DFT results

sapphire (aluminum(III) oxide), Zr_Al–Hf_Al, charge +1, spin 1/2, about C3 symmetry, nucleus: Al with 6 O at 1.81 to 2.01 Å, 3.65 Å from the atom with the most spin, mean of 3 alike by DD-PBE0 on HSE06 geometries (remark: the isotropic part lacks core polarization) => isotropic ²⁷Al HFCC 2.84 MHz, ²⁷Al dipolar hyperfine coupling b (A∥ = a_iso + 2b) 0.38 MHz
wurtzite AlN (space group P63mc), Si on Al's site next to a vacancy of Al, charge 0, spin 1, about C1 symmetry, nucleus: Al with 4 N at 1.86 to 1.92 Å, 5.03 Å from the atom with the most spin by DFT-HSE06 (remark: the isotropic part lacks core polarization) => isotropic ²⁷Al HFCC -15.0 MHz, ²⁷Al dipolar hyperfine coupling b (A∥ = a_iso + 2b) 0.63 MHz
diamond-cubic germanium, N_Ge–Al_Ge, at the measured lattice, charge -1, spin 1/2, about Cs symmetry, nucleus: Al with 1 N at 1.90 Å and 3 Ge at 2.49 to 2.54 Å, part of the defect, 3.61 Å from the atom with the most spin by PBEsol on HSE06 geometries (remark: this charge is never the stable one; the isotropic part lacks core polarization) => isotropic ²⁷Al HFCC 0.12 MHz, ²⁷Al dipolar hyperfine coupling b (A∥ = a_iso + 2b) 0.77 MHz
hexagonal lanthanum sesquioxide, V_O–Al_La, charge -1, spin 1/2, on the O site with 4 La at a mean 2.39 Å, about Cs symmetry, nucleus: Al with 3 O at 1.84 to 1.86 Å, part of the defect, 3.93 Å from the atom with the most spin by DFT-HSE06 (remark: the isotropic part lacks core polarization) => isotropic ²⁷Al HFCC 4.64 MHz, ²⁷Al dipolar hyperfine coupling b (A∥ = a_iso + 2b) 0.75 MHz
beta-gallium sesquioxide (space group C2/m), Ca_Ga–Al_Ga, charge 0, spin 1/2, on the Ga site with 6 O at a mean 2.00 Å and the Ga site with 6 O at a mean 2.00 Å, about C1 symmetry, nucleus: Al with 6 O at 1.88 to 1.96 Å, part of the defect, 1.96 Å from the atom with the most spin by PBEsol on HSE06 geometries (remark: the isotropic part lacks core polarization) => isotropic ²⁷Al HFCC -12.4 MHz, ²⁷Al dipolar hyperfine coupling b (A∥ = a_iso + 2b) 0.66 MHz